cubic beryllium zinc aluminum arsenide BeZnAl6As8 [F-43m, No. 216] was studied in r2SCAN, where its ρ equals 3.93 g/cc, its signed distance to the hull of all other phases (positive above) equals 85 meV atom⁻¹, its cohesion energy equals 3.55 eV atom⁻¹ and its DOS(EF) equals 0.31 per eV per atom. Within r2SCAN+rVV10, monoclinic rubidium cadmium oxide Rb2Cd2O3 [C2/m, No. 12] is found to have a ρ of 5.36 g/cc, a signed distance to the hull of all other phases (positive above) of 22 meV atom⁻¹ and a cohesion energy of 3.12 eV atom⁻¹. hexagonal calcium cobalt ruthenium phosphide CaCo3Ru3P4 [P-6m2, No. 187] was studied in PBEsol, where its ρ equals 7.74 g/cc and its DOS(EF) equals 0.50 per eV per atom. tetragonal cobalt copper germanide CoCuGe [P4/nmm, No. 129] was studied in r2SCAN, where its ρ equals 8.41 g/cc, its signed distance to the hull of all other phases (positive above) equals 109 meV atom⁻¹, its cohesion energy equals 4.13 eV atom⁻¹ and its DOS(EF) equals 0.31 per eV per atom. InHf2TaO8 [C2/c] was studied in r2SCAN, where its ρ equals 8.86 g/cc, its signed distance to the hull of all other phases (positive above) equals 34 meV atom⁻¹ and its cohesion energy equals 7.00 eV atom⁻¹. tetragonal barium copper sulfide BaCu2S2 [I4/mmm, No. 139] was studied in r2SCAN, where its ρ equals 5.71 g/cc, its signed distance to the hull of all other phases (positive above) equals 12 meV atom⁻¹ and its cohesion energy equals 4.26 eV atom⁻¹. Within r2SCAN, tetragonal zinc difluoride (ZnF2) [I-42d, No. 122] is found to have a ρ of 2.44 g/cc and a cohesion energy of 3.47 eV atom⁻¹. When ZnF2 (P42/mnm) is measured, the cohesive energy is 3.63 eV per atom (heats of formation). When ZnF2 (tetragonal, P42/mnm) is measured, the density is 4.84 g/cm³. Within r2SCAN, trigonal Y3GaPI [P3m1, No. 156] is found to have a ρ of 5.13 g/cc, a signed distance to the hull of all other phases (positive above) of 150 meV atom⁻¹, a cohesion energy of 4.48 eV atom⁻¹ and a DOS(EF) of 0.74 per eV per atom.